First-principles data

Formula	Symmetry	Case	Functional	Calculated energy gap [eV]
NbTaGe	Fmmm	-	r2SCAN meta-GGA	0.0
Mg4Zn2In	R-3m, rhombohedral	at the lattice parameters of Mg4Au2In	HSE06 hybrid DFT	0.0